Q: What does scalar-relativistic r2SCAN give for an isolated system of one neutral calcium atom and one neutral tantalum atom (lowest state found, repulsive part of V(R), classical collision of moving Ta with stationary Ca, lab-frame projectile energy) (remark: not checked against measurements)?
A: The nuclear stopping cross section at 551 eV is 692 eV Å², the nuclear stopping cross section at 1654 eV is 1290 eV Å², the nuclear stopping cross section at 5515 eV is 2360 eV Å² and the nuclear stopping cross section at 16545 eV is 3700 eV Å².